Calculated properties

- amorphous W62Zr21N17: r2SCAN meta-GGA (remark: a learned potential made the glass) gravimetric density 14.059 g cm⁻³, energy of formation from the elements -0.067 eV per atom
- amorphous Hf51Zr49 oxynitride with 5% N: r2SCAN meta-GGA (remark: a learned potential made the glass) dielectric constant κ (static) 23.128